First-principles data

formula	symmetry	system	theory	result
antiperovskite InCo$_{3}$N	-	-	DFT (r2SCAN)	density of states within about 0.2 eV of the Fermi level 0.329 states/eV per atom; spin polarisation near the Fermi level -50.64 %; largest spin moment on one atom 1.127 μB
InZnY$_{2}$	P4/mmm, #123	+1.2% uniaxial deformation along [001]	MS0	density of states within about 0.2 eV of the Fermi level 0.673 states/eV per atom; mean Fermi velocity 3.654 10⁵ m/s; energy relative to the unstrained cell 0.570 meV/atom; uniaxial stress, positive in tension 0.754 GPa